Simulation summary

CH3BO2N2 [P21] by HSE06+D3 -> net magnetic moment 0.0 μB per atom
LiHf2ZrN4 [P4/mmm, tetragonal] by DFT-r2SCAN -> net magnetic moment 0.0 μB per atom
Be3Se2S [Cmc2_1, orthorhombic] by DFT-HSE06 -> net magnetic moment 0.0 μB per atom
PbThN2 [R-3m, rhombohedral] by r2SCAN+rVV10 -> net magnetic moment 0.0 μB per atom
Y2O2S [Immm] by DFT-HSE06 -> net magnetic moment 0.0 μB per atom
hexagonal SrNiO3 by r2SCAN+U -> net magnetic moment 0.0 μB per atom
spinel MgAl2S4 by DFT-r2SCAN -> net magnetic moment 0.0 μB per atom
MgCoAl4 [Cmcm, orthorhombic] by DFT-r2SCAN -> net magnetic moment 0.0 μB per atom
Sc2ZrGeN [Cmcm, orthorhombic] by DFT-r2SCAN -> net magnetic moment 0.0 μB per atom
RbBiNb4O12 [R3] by DFT-r2SCAN -> net magnetic moment 0.0 μB per atom
Na2PbNiO4 [C2/c, monoclinic] by r2SCAN+U -> net magnetic moment 0.0 μB per atom
Ti2Nb2C3Cl2 [R3m, rhombohedral] by vdW-DF3-opt2 -> net magnetic moment 0.0 μB per atom
Ni2Be3Si [R3m] by DFT-r2SCAN -> net magnetic moment 0.0 μB per atom
In8PbSb [P4/m, tetragonal] by DFT-r2SCAN -> net magnetic moment 0.0 μB per atom
rocksalt MnSe by r2SCAN+U -> net magnetic moment 0.0 μB per atom
PdGa [P213] by DFT-r2SCAN -> net magnetic moment 0.0 μB per atom
Li2Ti3Pd2AuIn2Al [I-4m2, tetragonal] by DFT-r2SCAN -> net magnetic moment 0.0 μB per atom
orthorhombic ZnGeN2 by DFT-HSE06 -> net magnetic moment 0.0 μB per atom
HgCdAsP3 [C2] by r2SCAN+rVV10 -> net magnetic moment 0.0 μB per atom
LaScTe6 [Pmmn, orthorhombic] by r2SCAN+rVV10 -> net magnetic moment 0.0 μB per atom
Ta2Ge [P-62m, hexagonal] by DFT-r2SCAN -> net magnetic moment 0.0 μB per atom
CaSnSe2 [I4_1/amd, tetragonal] by r2SCANh -> net magnetic moment 0.0 μB per atom
ZrBeC [P63/mmc] by DFT-r2SCAN -> net magnetic moment 0.0 μB per atom
ordered Sn0.5Ge0.5S [P2_1, monoclinic] by r2SCAN+rVV10 -> net magnetic moment 0.0 μB per atom